DFT results

## copper(I) oxide (space group Pn-3m), ε_biax = +1.5% in the (001) plane
PET-OMAD-S+D3(BJ) (machine-learned potential) results
ΔE vs. the undeformed cell: -0.223 meV atom⁻¹
mean in-plane stress (negative in compression): -0.183 GPa